{"compound": "c-Si", "system": "defect pair of a substitutional arsenic dopant and the silicon self-interstitial, net spin moment: 0 μB for charge +1, 1 μB for charge 0", "method": "DD-r²SCAN", "remark": "it has rearranged away from the named sites", "trap level Et − Ev (+/0) [eV]": 0.29, "trap depth Ec − Et (+/0) [eV]": 0.86}
{"compound": "monoclinic HfO2", "space_group": "P21/c", "system": "C on O's site next to La on Hf's site, on the O site with 3 Hf neighbours at a mean 2.08 Å, net spin 1 μB at charge +2 and 2 μB at charge +1, in a metastable form at charge +1", "method": "HSE06", "remark": "it has rearranged away from the named sites; one charge is never the lowest (negative U); the host also self-traps holes; from an extrapolated curve; such barriers missed their lab check, and real ones can be far lower", "classical barrier for hole capture at charge state +1 (configuration-coordinate diagram) [eV]": 2.43}
{"compound": "adsorbed Al(C2H5)3 on the Al/Sc-terminated (111) surface of Al3Sc at a cyclopentadienyl precoverage of 2.5 nm⁻²", "system": "slab cell with a surface area of 2.03 nm²", "method": "rev-vdW-DF2", "remark": "the surface itself rearranges", "shortest bond from adsorbate Al to surface Al [Å]": 2.98, "smallest bond length between Al of the adsorbate and Sc of the surface [Å]": 3.08, "smallest bond length between C of the adsorbate and Sc of the surface [Å]": 2.70, "smallest bond length between H of the adsorbate and Sc of the surface [Å]": 2.24, "longest Al–C bond in the adsorbed species [Å]": 2.05, "longest C-C bond length in the adsorbate [Å]": 1.54}
{"compound": "amorphous In-Ga-Zn oxide (In:Ga:Zn = 3:2:1)", "system": "O atom (bonded to 3 In and 1 Ga; to 3 In without the defect; 3.51 Å from the defect) at an O vacancy (charge 0; the missing O was bonded to 1 In, 1 Ga and 2 Zn; nearest metals Ga at 1.7 Å, Zn at 2.0 Å, In at 2.4 Å, Zn at 2.5 Å and Ga at 3.2 Å)", "method": "HSE06 on r²SCAN geometries", "remark": "such values missed their lab check; a learned potential made the glass", "¹⁷O C_Q [MHz]": -2.20}